First-principles data

* SrZnIn$_{6}$ intermetallic in #123: r2SCAN meta-GGA volume per atom 27 Å^3/atom
* Sc$_{3}$Ni$_{2}$Ag$_{3}$ intermetallic in #189: r2SCAN meta-GGA σ$_{abs}$/V for a small spherical nanoparticle in water at λ = 400–700 nm 20 μm²/μm³, σ$_{abs}$/V for a small spherical nanoparticle in water at λ = 700–1350 nm 5.9 μm²/μm³
* cesium calcium gallium sulfide (CsCaGaS$_{3}$) in #63: r2SCAN + SOC spin splitting ΔE$_{VB}$ 0.00 meV, linear-in-k valence-band spin-splitting parameter 0.00 eV Å, CB spin splitting 0.00 meV, k-linear conduction-band spin-splitting coefficient 0.00 eV Å
* lanthanum molybdenum oxide (La$_{2}$Mo$_{2}$O$_{7}$) in #88: r2SCAN+U lanthanum 5d occupation number per atom 1.1, band center ε_5d − E$_{VBM}$ of occupied La states -4.40 eV, lanthanum 4f occupation number per atom 0.2, band center ε_4f − E$_{VBM}$ of occupied La states -3.35 eV, molybdenum 4d occupation number per atom 3.7, band center ε_4d − E$_{VBM}$ of occupied Mo states -3.84 eV
* Sr$_{2}$MgGa$_{3}$Sn$_{4}$ intermetallic in #115: r2SCAN meta-GGA reflectance trough wavelength 710 nm, reflectivity at the dip 54 %
* strontium cobalt zinc phosphide (SrCoZnP) in #129: r2SCAN+rVV10 σ$_{abs}$/V for a small spherical nanoparticle in water at λ = 400–700 nm 26 μm²/μm³, σ$_{abs}$/V for a small spherical nanoparticle in water at λ = 700–1350 nm 6.1 μm²/μm³
* Tl$_{3}$BSe$_{3}$ in #11: r2SCAN+rVV10 shear elastic modulus 7.3 GPa, elastic modulus 19.8 GPa, Poisson coefficient 0.35, density 7.53 g/cm3, incompressibility K 21.8 GPa, universal elastic anisotropy (A$_{U}$) 1.4
* MnGaF5 in C2/c: r2SCAN+U fluorine 2p occupation number per atom 5.6, band center ε_2p − E$_{VBM}$ of occupied F states -4.16 eV
* InAlTeO6 in P-31c: r2SCAN shifted to the HSE06 gap ordinary index n$_{o}$ at 589 nm (E ⊥ c) 1.93, RI at 589 nm (along c) 1.88
* YPt$_{4}$Au intermetallic in #216: r2SCAN meta-GGA formation energy -0.8 eV per atom
* SmNiGa$_{2}$ intermetallic in #65: r2SCAN meta-GGA average atomic basin volume of samarium from Bader analysis 19.1 Å3, average atomic basin volume of nickel from Bader analysis 15.7 Å3, average atomic basin volume of gallium from Bader analysis 19.4 Å3
* Na$_{2}$CdPb intermetallic in #216: r2SCAN meta-GGA mean atoms-in-molecules (AIM) charge on Na 0.78 e, mean atoms-in-molecules (AIM) charge on Cd -0.43 e, mean atoms-in-molecules (AIM) charge on Pb -1.14 e
* triplite (Mn$_{2}$(PO$_{4}$)F): r2SCAN+U Weiss temperature θ$_{W}$ -37 K [experiment: Curie-Weiss temperature -50 K (Curie-Weiss fit above about 100 K, magnetic susceptibility)]
* BaCa2MgCu in P4/mmm: r2SCAN meta-GGA Ba 5d partial density of states at the Fermi level per eV per Ba atom 1.38, Ca 3d partial density of states at the Fermi level per eV per Ca atom 0.45, Cu 3d partial density of states at the Fermi level per eV per Cu atom 0.048
* Zr3S4 in Cmmm: r2SCAN meta-GGA elastic stiffness constant C$_{11}$ 153 GPa, elastic stiffness constant C$_{12}$ 36.8 GPa, elastic stiffness constant C$_{13}$ 107 GPa, elastic stiffness constant C$_{22}$ 269 GPa, elastic stiffness constant C$_{23}$ 23.2 GPa, elastic stiffness constant C$_{33}$ 170 GPa
* Rh$_{4}$In$_{3}$Ga intermetallic in #123: r2SCAN meta-GGA reflectance at a wavelength of 450 nm 45 %, reflectance at a wavelength of 550 nm 48 %, reflectance at a wavelength of 633 nm 50 %, reflectance at a wavelength of 650 nm 51 %